Calculated properties

ordered WS₁.₅Se₀.₅ in R3m, no. 160, R3m site ordering, fraction of unlike pairs = 15% by PET-OMAD-S+D3(BJ) (machine-learned potential) -> volume 17 Å³/atom
Br₃ClI₂Rb₂W in Fmm2, no. 42, +0.5% axial strain in the [100] direction by DFT-r2SCAN -> volume 35 Å³/atom